Simulation summary

Sc4Pt7Ga6 (No. 229) was studied in r2SCAN, where its bulk modulus equals 160 GPa.
AgCo(SO4)2 (No. 12) (NSP calculation) was studied in r²SCAN+rVV10, where its bulk modulus equals 74 GPa.
Within r2SCAN, Zr6FeSb2 (No. 189) is found to have a bulk modulus of 111 GPa.
Within r2SCAN, Tc4Co11Ge5 (No. 166) is found to have a bulk modulus of 219 GPa.
Mn4Co8Ga3Ge (No. 166) was studied in r2SCAN, where its bulk modulus equals 198 GPa.
Nb4AlC2 (P63/mmc) was studied in r2SCAN, where its bulk modulus equals 205 GPa.
Within r2SCAN, Co5Ni (No. 189) is found to have a bulk modulus of 229 GPa.
NbV2O7 (No. 205) was studied in r²SCAN+U, where its bulk modulus equals 85 GPa.
antifluorite potassium telluride was studied in r²SCAN+rVV10, where its bulk modulus equals 15 GPa.
calcium ferrite-type CaAl2O4 (No. 62) was studied in r²SCAN+rVV10, where its bulk modulus equals 209 GPa.
Within r²SCAN+rVV10, Rb2MoS4 (Pnma) is found to have a bulk modulus of 19 GPa.
Within r²SCAN+rVV10, BaSe2S (P21) is found to have a bulk modulus of 39 GPa.